Relaxed structures from a DFT study of the reaction OH* + phenol → OPh* + H2O (surface group's replacement) on hydroxylated β-Ga2O3(010), with 5.8 terminal OH and 5.8 bridging OH per nm²

They can include metastable forms and reference structures, such as a clean host or a free molecule. Learned potentials proposed many of the starting structures, and made any amorphous part.

A slab (C6Ga48H36O88), relaxed in r2SCAN+rVV10 with the first 64 atoms held:
178
Lattice="11.595 0 0 -2.9132 11.8541 0 0 0 30" pbc="T T F"
H 0.086 2.013 6
H 5.876 2.017 6.003
H 3.481 5.823 6.08
H 9.279 5.826 6.08
H 0.776 6.104 6.14
H 6.575 6.106 6.142
H 3.143 9.469 6.338
H 8.938 9.467 6.337
O 2.661 6.245 6.365
O 8.458 6.245 6.366
O -0.102 5.953 6.536
O 5.697 5.956 6.537
O 2.764 10.25 6.752
O 8.56 10.249 6.75
O -0.211 1.915 6.909
O 5.583 1.913 6.912
H -0.789 7.461 7.335
H 5.008 7.463 7.335
H 4.661 0.448 7.402
H 10.461 0.448 7.402
H -1.98 11.414 7.382
H 3.818 11.414 7.382
H 4.384 3.201 7.571
H 10.173 3.206 7.567
Ga 0.117 4.928 8.009
Ga 5.914 4.929 8.009
Ga 2.827 6.977 7.999
Ga 8.624 6.977 8
O 1.466 0.061 8.066
O 7.263 0.061 8.067
O -1.32 7.886 8.054
O 4.477 7.888 8.054
O 1.3 11.826 8.139
O 7.098 11.827 8.137
O 1.547 3.789 8.156
O 7.344 3.789 8.156
O 4.306 3.982 8.152
O 10.102 3.982 8.155
O 1.374 8.075 8.207
O 7.172 8.075 8.207
Ga 1.709 9.922 8.244
Ga 7.506 9.922 8.243
Ga 1.116 1.959 8.26
Ga 6.912 1.959 8.261
Ga 2.921 4.041 9.534
Ga 8.717 4.042 9.535
Ga 4.236 1.048 9.645
Ga 10.034 1.049 9.644
O 2.686 2.036 9.598
O 8.483 2.036 9.598
O 0.06 5.902 9.586
O 5.857 5.903 9.587
O 2.857 5.961 9.554
O 8.654 5.961 9.555
Ga -0.029 7.827 9.558
Ga 5.768 7.827 9.558
O 0.17 9.835 9.603
O 5.967 9.835 9.604
Ga -1.381 10.825 9.586
Ga 4.416 10.825 9.586
O 2.834 9.941 9.747
O 8.632 9.941 9.747
O 0.026 1.931 9.768
O 5.823 1.93 9.769
O 4.149 3.98 11.048
O 9.947 3.979 11.047
O -1.293 7.881 11.04
O 4.503 7.879 11.04
O 1.54 3.848 11.134
O 7.339 3.847 11.131
Ga -0.037 4.838 11.068
Ga 5.762 4.836 11.067
Ga 2.895 7.002 11.073
Ga 8.695 7.003 11.073
O 1.33 8.015 11.138
O 7.128 8.014 11.139
O 4.276 0.049 11.19
O 10.074 0.048 11.189
Ga 1.33 1.867 11.222
Ga 7.128 1.867 11.221
Ga 1.551 9.994 11.213
Ga 7.347 9.993 11.214
O -1.402 11.813 11.158
O 4.397 11.812 11.157
Ga 2.981 4.042 12.561
Ga 8.781 4.04 12.562
O 0.051 5.904 12.567
O 5.847 5.901 12.567
O 2.814 5.962 12.595
O 8.614 5.96 12.591
Ga -0.125 7.82 12.563
Ga 5.67 7.817 12.561
O 0.091 9.801 12.649
O 5.889 9.795 12.649
Ga 4.355 1.068 12.734
Ga 10.151 1.063 12.735
O 0.173 1.919 12.745
O 5.972 1.924 12.742
O 2.775 2.06 12.658
O 8.576 2.059 12.657
O 2.709 9.936 12.744
O 8.504 9.942 12.748
Ga -1.477 10.814 12.715
Ga 4.32 10.812 12.715
O 4.286 4.011 13.999
O 10.093 4.013 13.999
O -1.413 7.847 14.02
O 4.392 7.836 14.031
Ga 0.086 4.895 14.086
Ga 5.88 4.88 14.08
Ga 2.799 6.964 14.137
Ga 8.604 6.953 14.136
O 1.636 3.907 14.173
O 7.441 3.912 14.163
O 1.243 7.944 14.16
O 7.051 7.943 14.163
Ga 1.444 9.965 14.23
Ga 7.242 9.965 14.234
O 4.265 0.035 14.255
O 10.061 0.033 14.258
Ga 1.406 1.891 14.264
Ga 7.211 1.887 14.261
O -1.436 11.823 14.268
O 4.364 11.821 14.263
Ga 3.209 3.982 15.515
Ga 9.012 3.996 15.512
Ga 5.536 7.845 15.512
Ga -0.295 7.851 15.528
O 0.014 1.959 15.649
O 5.801 1.995 15.613
O 2.779 2.157 15.636
O 8.583 2.173 15.627
O 5.901 5.941 15.601
O 0.106 5.953 15.61
O 0.047 9.695 15.589
O 5.838 9.692 15.585
O 2.845 5.884 15.672
O 8.655 5.891 15.681
O 2.75 9.874 15.713
O 8.534 9.891 15.747
Ga 4.216 1.02 15.827
Ga 9.994 1.018 15.831
Ga -1.405 10.797 15.814
Ga 4.386 10.795 15.823
H -0.044 2.741 16.228
H 5.789 2.735 16.242
H -0.35 5.464 16.337
H 5.438 5.465 16.331
H 3.356 6.365 16.371
H 9.191 6.396 16.361
H 2.224 10.209 16.473
H 8.001 10.32 16.461
O 10.333 4.049 16.868
O 4.507 4.065 16.885
O -1.344 7.525 17.027
O 4.464 7.531 17.022
O 4.44 0.012 17.303
O 7.311 11.827 17.286
H -1.727 8.31 17.428
O 4.559 11.712 17.351
O -1.248 11.519 17.453
H 0.841 0.083 17.732
H 6.611 0.055 17.743
H 0.653 11.708 17.701
H 6.437 11.674 17.69
H 4.189 4.036 17.791
H 10.029 4.019 17.779
C 4.358 8.319 18.116
H 2.219 8.188 18.154
H 6.474 8.611 18.336
C 3.096 8.601 18.642
C 5.493 8.836 18.745
C 2.975 9.404 19.768
C 5.363 9.635 19.871
H 1.989 9.625 20.159
H 6.251 10.038 20.343
C 4.105 9.928 20.387
H 4.006 10.559 21.26

A slab (C6Ga48H36O88), relaxed in r2SCAN+rVV10 with the first 64 atoms held:
178
Lattice="11.595 0 0 -2.9132 11.8541 0 0 0 30" pbc="T T F"
H 0.086 2.013 6
H 5.876 2.017 6.003
H 3.481 5.823 6.08
H 9.279 5.826 6.08
H 0.776 6.104 6.14
H 6.575 6.106 6.142
H 3.143 9.469 6.338
H 8.938 9.467 6.337
O 2.661 6.245 6.365
O 8.458 6.245 6.366
O -0.102 5.953 6.536
O 5.697 5.956 6.537
O 2.764 10.25 6.752
O 8.56 10.249 6.75
O -0.211 1.915 6.909
O 5.583 1.913 6.912
H -0.789 7.461 7.335
H 5.008 7.463 7.335
H 4.661 0.448 7.402
H 10.461 0.448 7.402
H -1.98 11.414 7.382
H 3.818 11.414 7.382
H 4.384 3.201 7.571
H 10.173 3.206 7.567
Ga 0.117 4.928 8.009
Ga 5.914 4.929 8.009
Ga 2.827 6.977 7.999
Ga 8.624 6.977 8
O 1.466 0.061 8.066
O 7.263 0.061 8.067
O -1.32 7.886 8.054
O 4.477 7.888 8.054
O 1.3 11.826 8.139
O 7.098 11.827 8.137
O 1.547 3.789 8.156
O 7.344 3.789 8.156
O 4.306 3.982 8.152
O 10.102 3.982 8.155
O 1.374 8.075 8.207
O 7.172 8.075 8.207
Ga 1.709 9.922 8.244
Ga 7.506 9.922 8.243
Ga 1.116 1.959 8.26
Ga 6.912 1.959 8.261
Ga 2.921 4.041 9.534
Ga 8.717 4.042 9.535
Ga 4.236 1.048 9.645
Ga 10.034 1.049 9.644
O 2.686 2.036 9.598
O 8.483 2.036 9.598
O 0.06 5.902 9.586
O 5.857 5.903 9.587
O 2.857 5.961 9.554
O 8.654 5.961 9.555
Ga -0.029 7.827 9.558
Ga 5.768 7.827 9.558
O 0.17 9.835 9.603
O 5.967 9.835 9.604
Ga -1.381 10.825 9.586
Ga 4.416 10.825 9.586
O 2.834 9.941 9.747
O 8.632 9.941 9.747
O 0.026 1.931 9.768
O 5.823 1.93 9.769
O 4.149 3.98 11.048
O 9.947 3.977 11.048
O -1.293 7.88 11.04
O 4.502 7.879 11.039
O 1.542 3.85 11.133
O 7.338 3.846 11.133
Ga -0.037 4.837 11.069
Ga 5.762 4.836 11.067
Ga 2.895 7.002 11.072
Ga 8.695 7.003 11.073
O 1.329 8.014 11.138
O 7.128 8.013 11.137
O 4.275 0.05 11.19
O 10.075 0.05 11.188
Ga 1.331 1.869 11.22
Ga 7.128 1.865 11.222
Ga 1.551 9.994 11.213
Ga 7.345 9.994 11.211
O -1.402 11.815 11.157
O 4.396 11.811 11.16
Ga 2.981 4.044 12.561
Ga 8.78 4.038 12.563
O 0.049 5.901 12.569
O 5.844 5.901 12.568
O 2.815 5.964 12.596
O 8.612 5.956 12.589
Ga -0.126 7.819 12.565
Ga 5.671 7.818 12.557
O 0.09 9.801 12.647
O 5.888 9.796 12.644
Ga 4.353 1.068 12.734
Ga 10.154 1.068 12.732
O 0.174 1.928 12.743
O 5.972 1.92 12.745
O 2.775 2.063 12.659
O 8.574 2.057 12.659
O 2.707 9.938 12.745
O 8.506 9.941 12.743
Ga -1.477 10.815 12.713
Ga 4.32 10.814 12.721
O 4.286 4.01 14.001
O 10.089 4.012 14.003
O -1.415 7.843 14.019
O 4.386 7.841 14.03
Ga 0.081 4.896 14.091
Ga 5.881 4.881 14.08
Ga 8.603 6.948 14.135
Ga 2.795 6.969 14.135
O 1.637 3.914 14.178
O 7.438 3.906 14.166
O 1.237 7.943 14.158
O 7.05 7.938 14.154
Ga 1.439 9.964 14.229
Ga 7.247 9.97 14.226
O 4.258 0.035 14.253
O 10.067 0.038 14.251
Ga 1.406 1.894 14.263
Ga 7.209 1.881 14.265
O -1.439 11.827 14.265
O 4.36 11.815 14.277
Ga 3.207 3.986 15.514
Ga 9.007 3.99 15.517
Ga -0.304 7.852 15.533
Ga 5.541 7.851 15.496
O 0.012 1.968 15.641
O 5.807 1.98 15.631
O 2.781 2.161 15.636
O 8.579 2.164 15.636
O 5.9 5.94 15.602
O 0.103 5.954 15.616
O 0.038 9.696 15.584
O 5.852 9.7 15.56
O 2.852 5.895 15.676
O 8.649 5.887 15.679
O 2.737 9.872 15.711
O 8.539 9.882 15.74
Ga 4.21 1.016 15.827
Ga 9.999 1.016 15.828
Ga -1.409 10.801 15.813
Ga 4.386 10.767 15.828
H -0.04 2.742 16.231
H 5.77 2.746 16.229
H -0.356 5.465 16.341
H 5.443 5.454 16.331
H 3.356 6.365 16.38
H 9.18 6.393 16.362
H 2.212 10.212 16.468
H 8.002 10.298 16.459
O 10.326 4.049 16.872
O 4.513 4.075 16.879
O -1.367 7.529 17.023
O 4.463 7.666 17.024
O 4.436 0.006 17.301
O 7.33 11.83 17.281
H -1.753 8.318 17.415
O -1.247 11.544 17.439
O 4.567 11.57 17.42
H 7.088 7.754 17.497
H 0.829 0.07 17.736
H 6.637 0.058 17.742
H 0.649 11.707 17.702
H 6.463 11.664 17.693
H 4.22 3.977 17.788
H 10.02 4.027 17.782
C 5.055 7.696 18.236
C 6.446 7.745 18.379
H 3.181 7.656 19.272
C 4.259 7.678 19.386
C 7.027 7.78 19.639
H 8.107 7.819 19.726
C 4.849 7.712 20.641
C 6.233 7.762 20.779
H 4.219 7.707 21.523
H 6.686 7.791 21.762

A slab (C6Ga48H36O88), relaxed in r2SCAN+rVV10 with the first 64 atoms held:
178
Lattice="11.595 0 0 -2.9132 11.8541 0 0 0 30" pbc="T T F"
H 0.086 2.013 6
H 5.876 2.017 6.003
H 3.481 5.823 6.08
H 9.279 5.826 6.08
H 0.776 6.104 6.14
H 6.575 6.106 6.142
H 3.143 9.469 6.338
H 8.938 9.467 6.337
O 2.661 6.245 6.366
O 8.458 6.245 6.366
O -0.102 5.953 6.536
O 5.697 5.956 6.538
O 8.56 10.249 6.75
O 2.764 10.25 6.752
O -0.211 1.915 6.909
O 5.583 1.913 6.912
H -0.789 7.461 7.334
H 5.008 7.463 7.335
H 4.661 0.448 7.402
H 10.461 0.448 7.402
H -1.98 11.414 7.382
H 3.818 11.414 7.382
H 4.384 3.201 7.571
H 10.173 3.206 7.567
Ga 0.117 4.928 8.009
Ga 5.914 4.929 8.009
Ga 2.827 6.977 7.999
Ga 8.624 6.977 8
O 1.466 0.061 8.066
O 7.262 0.062 8.067
O -1.32 7.886 8.054
O 4.476 7.888 8.054
O 1.3 11.826 8.138
O 7.098 11.827 8.137
O 1.547 3.789 8.156
O 7.344 3.789 8.156
O 4.306 3.982 8.152
O 10.102 3.982 8.155
O 1.374 8.075 8.206
O 7.172 8.075 8.206
Ga 1.709 9.922 8.244
Ga 7.506 9.922 8.244
Ga 1.116 1.959 8.26
Ga 6.912 1.959 8.261
Ga 2.921 4.041 9.534
Ga 8.717 4.042 9.535
Ga 4.236 1.048 9.644
Ga 10.034 1.049 9.644
O 2.686 2.036 9.598
O 8.483 2.036 9.598
O 0.06 5.902 9.586
O 5.857 5.903 9.587
O 2.857 5.961 9.554
O 8.654 5.961 9.554
Ga -0.03 7.827 9.558
Ga 5.768 7.827 9.558
O 0.17 9.834 9.603
O 5.967 9.835 9.604
Ga -1.381 10.825 9.586
Ga 4.416 10.825 9.586
O 2.834 9.941 9.747
O 8.632 9.941 9.747
O 0.026 1.931 9.768
O 5.823 1.93 9.769
O 9.947 3.98 11.048
O -1.293 7.88 11.039
O 4.505 7.876 11.044
O 1.543 3.85 11.136
O 7.337 3.851 11.132
O 4.15 3.984 11.052
Ga -0.035 4.838 11.069
Ga 5.762 4.846 11.08
Ga 2.896 7 11.073
Ga 8.696 7.003 11.071
O 1.329 8.011 11.137
O 7.127 8.011 11.14
O 4.277 0.047 11.185
O 10.073 0.048 11.188
Ga 1.328 1.872 11.222
Ga 7.127 1.872 11.219
Ga 1.547 9.99 11.209
Ga 7.348 9.991 11.212
O -1.403 11.815 11.157
O 4.394 11.816 11.152
Ga 2.989 4.045 12.572
Ga 8.779 4.045 12.561
O 0.051 5.9 12.571
O 5.843 5.896 12.593
O 2.821 5.965 12.598
O 8.611 5.962 12.59
Ga -0.127 7.818 12.565
Ga 5.672 7.812 12.567
O 0.087 9.803 12.643
O 5.894 9.793 12.644
Ga 4.35 1.067 12.724
Ga 10.153 1.07 12.73
O 0.176 1.924 12.748
O 5.963 1.933 12.747
O 2.774 2.061 12.653
O 8.572 2.061 12.651
O 2.708 9.93 12.737
O 8.505 9.938 12.746
Ga -1.48 10.817 12.714
Ga 4.32 10.801 12.697
O 4.289 3.988 14.014
O 10.086 4.011 14.002
O -1.418 7.848 14.017
O 4.392 7.86 14.034
Ga 0.084 4.887 14.09
Ga 5.869 4.88 14.121
Ga 2.801 6.987 14.127
Ga 8.599 6.954 14.136
O 4.268 0.034 14.238
O 10.077 0.036 14.25
Ga 7.206 1.893 14.242
O 1.639 3.904 14.183
O 7.434 3.91 14.166
O 7.044 7.942 14.174
O 1.236 7.952 14.152
Ga 1.433 9.964 14.22
Ga 7.24 9.966 14.228
O 4.385 11.819 14.233
Ga 1.43 1.895 14.263
O -1.434 11.826 14.269
Ga 3.207 3.999 15.545
Ga 8.994 3.994 15.511
Ga -0.304 7.85 15.528
Ga 5.53 7.843 15.523
O 2.827 2.155 15.621
O 8.591 2.159 15.611
O 2.825 5.912 15.645
O 5.858 5.939 15.643
O 0.092 5.953 15.608
O 0.038 9.694 15.581
O 5.836 9.705 15.585
O 5.899 1.935 15.75
O 0.044 1.963 15.657
O 8.636 5.891 15.679
O 2.733 9.898 15.715
O 8.53 9.89 15.738
Ga 4.25 1.014 15.815
Ga 10.022 1.031 15.812
Ga -1.408 10.797 15.812
Ga 4.378 10.793 15.781
H -0.019 2.745 16.236
H -0.362 5.465 16.336
H 5.351 5.456 16.356
H 3.282 6.361 16.389
H 9.168 6.394 16.361
H 6.449 1.505 16.451
H 2.2 10.278 16.453
H 7.998 10.309 16.456
O 10.316 4.041 16.864
O 4.284 4.306 17.018
O -1.357 7.526 17.023
O 4.464 7.634 17.05
O 7.329 0.076 17.202
O 1.464 11.826 17.281
O 7.307 11.849 17.281
H 4.699 3.521 17.383
H -1.722 8.311 17.44
O -1.277 11.493 17.464
H 0.569 11.702 17.648
H 0.82 0.076 17.737
H 6.431 11.7 17.672
H 10.02 4.038 17.778
H 3.835 11.61 17.907
C 4.414 8.492 18.086
H 2.272 8.442 18.194
H 6.544 8.73 18.242
C 3.176 8.86 18.624
C 5.581 9.02 18.652
C 3.112 9.751 19.688
C 5.508 9.908 19.715
H 2.143 10.034 20.084
H 6.422 10.31 20.137
C 4.274 10.285 20.237
H 4.219 10.981 21.064

A slab (C6Ga48H36O88), relaxed in r2SCAN+rVV10 with the first 64 atoms held:
178
Lattice="11.595 0 0 -2.9132 11.8541 0 0 0 30" pbc="T T F"
H 0.086 2.013 6
H 5.876 2.017 6.003
H 3.481 5.823 6.08
H 9.279 5.826 6.08
H 0.776 6.104 6.14
H 6.575 6.106 6.142
H 3.143 9.469 6.338
H 8.938 9.467 6.337
O 2.661 6.245 6.365
O 8.458 6.245 6.366
O -0.102 5.953 6.536
O 5.697 5.956 6.537
O 2.764 10.25 6.752
O 8.56 10.249 6.75
O -0.211 1.915 6.909
O 5.583 1.913 6.912
H -0.789 7.461 7.335
H 5.008 7.463 7.335
H 4.661 0.448 7.402
H 10.461 0.448 7.402
H -1.98 11.414 7.382
H 3.818 11.414 7.382
H 4.384 3.201 7.571
H 10.173 3.206 7.567
Ga 0.117 4.928 8.009
Ga 5.914 4.929 8.009
Ga 2.827 6.977 7.999
Ga 8.624 6.977 8
O 1.466 0.061 8.066
O 7.263 0.061 8.067
O -1.32 7.886 8.054
O 4.477 7.888 8.054
O 1.3 11.826 8.139
O 7.098 11.827 8.137
O 1.547 3.789 8.156
O 7.344 3.789 8.156
O 4.306 3.982 8.152
O 10.102 3.982 8.155
O 1.374 8.075 8.207
O 7.172 8.075 8.207
Ga 1.709 9.922 8.244
Ga 7.506 9.922 8.243
Ga 1.116 1.959 8.26
Ga 6.912 1.959 8.261
Ga 2.921 4.041 9.534
Ga 8.717 4.042 9.535
Ga 4.236 1.048 9.645
Ga 10.034 1.049 9.644
O 2.686 2.036 9.598
O 8.483 2.036 9.598
O 0.06 5.902 9.586
O 5.857 5.903 9.587
O 2.857 5.961 9.554
O 8.654 5.961 9.555
Ga -0.029 7.827 9.558
Ga 5.768 7.827 9.558
O 0.17 9.835 9.603
O 5.967 9.835 9.604
Ga -1.381 10.825 9.586
Ga 4.416 10.825 9.586
O 2.834 9.941 9.747
O 8.632 9.941 9.747
O 0.026 1.931 9.768
O 5.823 1.93 9.769
O 4.149 3.978 11.047
O 9.947 3.977 11.048
O -1.293 7.879 11.04
O 4.502 7.882 11.039
O 1.541 3.849 11.134
O 7.338 3.844 11.133
Ga -0.037 4.838 11.069
Ga 5.762 4.835 11.065
Ga 2.895 7.004 11.07
Ga 8.695 7.002 11.073
O 1.329 8.015 11.138
O 7.128 8.014 11.138
O 10.075 0.049 11.188
O 4.275 0.05 11.191
Ga 1.33 1.869 11.221
Ga 7.127 1.865 11.222
Ga 1.55 9.994 11.213
Ga 7.347 9.994 11.212
O -1.402 11.815 11.157
O 4.397 11.811 11.16
Ga 2.982 4.043 12.562
Ga 8.782 4.037 12.564
O 0.048 5.901 12.57
O 5.845 5.904 12.562
O 2.815 5.962 12.59
O 8.612 5.956 12.59
Ga -0.127 7.82 12.565
Ga 5.67 7.82 12.558
O 0.09 9.802 12.648
O 5.888 9.797 12.647
Ga 4.353 1.065 12.737
Ga 10.155 1.066 12.732
O 0.176 1.925 12.745
O 5.974 1.917 12.747
O 2.776 2.061 12.66
O 8.575 2.056 12.659
O 2.707 9.939 12.745
O 8.506 9.943 12.745
Ga -1.477 10.817 12.715
Ga 4.319 10.814 12.721
O 4.289 4.012 13.998
O 10.09 4.009 14.004
O -1.417 7.845 14.019
O 4.383 7.841 14.03
Ga 0.083 4.894 14.091
Ga 5.884 4.881 14.072
Ga 8.601 6.948 14.135
Ga 2.791 6.966 14.128
O 1.639 3.914 14.176
O 7.44 3.904 14.164
O 1.235 7.942 14.155
O 7.05 7.941 14.154
Ga 1.44 9.964 14.23
Ga 7.247 9.967 14.23
O 4.263 0.036 14.259
O 10.066 0.036 14.252
Ga 1.412 1.897 14.264
Ga 7.21 1.881 14.266
O -1.436 11.829 14.267
O 4.363 11.813 14.279
Ga 3.218 3.99 15.519
Ga 9.007 3.992 15.517
Ga -0.304 7.85 15.532
Ga 5.535 7.847 15.498
O 0.018 1.967 15.645
O 5.811 1.98 15.633
O 2.787 2.166 15.637
O 8.579 2.165 15.637
O 5.907 5.944 15.591
O 0.1 5.953 15.616
O 0.041 9.693 15.585
O 5.851 9.691 15.574
O 2.845 5.895 15.671
O 8.65 5.886 15.677
O 2.743 9.86 15.71
O 8.537 9.892 15.745
Ga 4.213 1.02 15.834
Ga 10.002 1.02 15.824
Ga -1.404 10.801 15.813
Ga 4.386 10.766 15.83
H -0.037 2.742 16.233
H 5.798 2.727 16.255
H 5.456 5.426 16.305
H -0.359 5.464 16.341
H 3.363 6.393 16.351
H 9.172 6.394 16.364
H 2.218 10.195 16.47
H 8.003 10.326 16.457
O 10.325 4.048 16.875
O 4.539 4.074 16.869
O -1.366 7.53 17.025
O 4.433 7.633 17.022
O 4.444 0 17.3
O 7.321 11.83 17.278
H -1.74 8.321 17.423
O -1.243 11.532 17.446
O 4.565 11.571 17.421
H 0.844 0.086 17.733
H 6.634 0.061 17.74
H 6.982 7.952 17.71
H 0.66 11.702 17.707
H 6.448 11.674 17.683
H 10.016 4.024 17.784
H 4.267 4.222 17.78
C 4.999 7.246 18.182
C 6.362 7.433 18.44
H 3.144 6.508 18.965
C 4.208 6.618 19.152
C 6.923 6.977 19.625
H 7.981 7.131 19.803
C 4.779 6.165 20.333
C 6.139 6.332 20.575
H 4.154 5.68 21.074
H 6.58 5.974 21.496
